Compound, Symmetry, Case, Method, Remark, Result
"indium zinc oxide (amorphous, 5 In per 1 Zn)", -, "O atom (bonded to 3 In; to 4 In without the defect; 3.73 Å from the defect) at interstitial H (charge -1; as a hydroxyl; nearest metals In at 2.7 Å, In at 2.7 Å, In at 2.9 Å, In at 3.3 Å and In at 3.3 Å)", r2SCAN, "not checked against measurements; a learned potential made the glass; metals trap two of the electrons, and in HSE06 such forms are almost never as stable as charge +1; includes a lasting rearrangement of the glass; without the cell's charged background, about 0.2 eV higher per unit of positive charge; with the core hole its sign may differ", "initial-state O 1s core-level binding energy shift relative to the O average in the defect-free film 0.07 eV; ΔEB(O 1s, initial state) with respect to the same site in the defect-free cell 0.17 eV"
reaction CN* → C* + N* on Al/Co-terminated CoAl(110) precovered with 3.3 I per nm², -, 0.91 nm² cell, optB88-vdW//rev-vdW-DF2, the same calculation in rev-vdW-DF2 missed its lab check on clean surfaces' barriers, "barrier height from the adsorbed reactant to the transition state 2.35 eV; transition-state energy relative to the separately adsorbed products 1.97 eV; TS energy shift, covered minus clean surface, gas-referenced 0.23 eV"
(0001)-oriented β-Si₃N₄ covered by NH₂ and NH species at respective areal densities of 6.0 and 6.0 per nm², -, "etch step (*N)2(*NH)Si(CH3) + HF(g) → (*N)2(*NH)SiF + CH4(g) (HF replacing CH3), 1.50 nm² cell", transition-state theory on r2SCAN+rVV10, this method missed its lab check on barriers; a higher saddle may lie on the way, "base-10 logarithm of the reaction rate in s⁻¹ per unoccupied site, starting from the gaseous reactant at 1 Torr and 250 °C -9.0; base-10 logarithm of the reaction rate in s⁻¹ per unoccupied site, starting from the gaseous reactant at 1 Torr and 600 °C -4.0; log10 of the elementary-step rate constant in s⁻¹ from the adsorbed state at T = 25 °C -21.1; log10 of the elementary-step rate constant in s⁻¹ from the adsorbed state at T = 250 °C -6.3; log10 of the elementary-step rate constant in s⁻¹ from the adsorbed state at T = 600 °C 1.6"
enol-Hacac adsorbed on clean ZrN(100), -, "coverage 0.73 per nm², intact", r2SCAN+rVV10, -, "total Bader charge summed over the adsorbate atoms, net of nuclear charge -1.38 e; adsorption-induced work function change 0.39 eV"
a-In–Ga–Zn–O with cation ratio In:Ga:Zn = 1:3:2, -, "O atom (bonded to 2 In, 1 Ga and 1 Zn; 2.79 Å from the defect) at an O vacancy holding one H (charge +1; as H on metal; the missing O was bonded to 2 In, 1 Ga and 1 Zn; nearest metals In at 2.0 Å, Zn at 2.1 Å, In at 2.4 Å, Ga at 3.0 Å and Ga at 3.3 Å)", HSE06 on r2SCAN geometries, such values missed their lab check; a learned potential made the glass, oxygen-17 quadrupolar coupling C_Q 3.43 MHz
OH-covered a-InGaZnO₄ with 6.9 OH nm⁻², -, "reaction O-SiCl3* + H2O → O-SiCl2(OH)* + HCl (co-reactant's ligand exchange; following O-H* + SiCl4 → O-SiCl3* + HCl; the grafted Si is bonded to one O of the surface), 1.16 nm² cell", r2SCAN+rVV10, not checked against measurements; one patch of a glass that a learned potential made, "E_ads before reaction (negative = bound) -0.81 eV; ΔE_rxn from the separated reactants to the separated products -0.22 eV; reaction energy from separated reactants to separated products, best site found -0.50 eV; reaction energy ΔE, separated reactants → adsorbed products (before desorption) -0.58 eV; ΔE_des of the gaseous product 0.36 eV"
wurtzite AlN, -, "defect pair of a vacant nitrogen site and a scandium dopant on an aluminum site (VN–ScAl), charge +2, spin 1/2, about Cs symmetry, nucleus: N with 4 Al at 1.82 to 1.91 Å, 4.71 Å from the atom with the most spin, mean of 2 alike", HSE06, -, PAW-sphere p spin population of the atom 0.016 electrons
reaction HCOOH* → CHOH* + O* on Ru(101̄5) precovered with 2.2 TMM per nm², -, "1.35 nm² cell, tmm: trimethylenemethane", optB88-vdW//rev-vdW-DF2, the same calculation in rev-vdW-DF2 missed its lab check on clean surfaces' barriers; the layer rearranges into a lower form than its reference; the layer has a lower arrangement that the search missed; counts from the reactant's rearranged layer; the search may have missed a lower arrangement of the layer, transition-state energy relative to the separately adsorbed products 1.41 eV
"SrTiO₃(001) (tetragonal, SrO-terminated), bare before adsorption of 5.0 HCl per nm²", -, "removal of one surface atom as H2O(g), 1.21 nm² cell", HSE06//r2SCAN+rVV10, "not checked against measurements; a rebuilt layer, which a real surface needn't reach; an upper bound", "lowest-energy removal cost among the sites examined, any ligands taken off the surface 1.55 eV"
4H-SiC, P63mc, "Be on Si's site next to interstitial O, in its lowest form at each charge", DD-r2SCAN, not checked against measurements, "defect relaxation volume in charge state -1 at EF = E_VBM 8.4 Å3; relaxation volume of the defect with charge -1, electron chemical potential at the CBM 7.9 Å3; rate of change of the formation energy with equibiaxial tensile strain in (001), charge -1, Fermi level at the top of the valence band -184 meV/%; strain derivative of the defect formation energy for uniaxial stress along [100] (tensile strain positive), charge state -1, EF at the VBM, minimum over defect orientations -110 meV/%; upper limit over orientations of the formation energy vs. tensile strain slope, uniaxial stress along [100], charge -1, Fermi energy at the valence band edge -1 meV/%"
"gallium zinc oxide (amorphous, 1 Ga per 5 Zn)", -, "Ga atom (bonded to 4 O at 1.83 to 1.87 Å), defect-free, quenched sample 5", HSE06 on r2SCAN geometries, such values missed their lab check; a learned potential made the glass, C_Q (e²qQ/h) of ⁷¹Ga -9.9 MHz
β-Ga₂O₃, C2/m, "defect pair of a vacant oxygen site and a sulfur dopant on an oxygen site (VO–SO), in its lowest form at each charge", HSE06, the pair may not be bound; not checked against measurements, "defect relaxation volume in charge state +4 at EF = E_VBM 15.8 Å3; relaxation volume of the defect with charge +4, electron chemical potential at the CBM 45.5 Å3; rate of change of the formation energy with equibiaxial tensile strain in (001), charge +4, Fermi level at the top of the valence band -90 meV/%; slope of defect formation energy vs. tensile strain, uniaxial stress along [100], charge +4, Fermi level at the valence band edge 53 meV/%"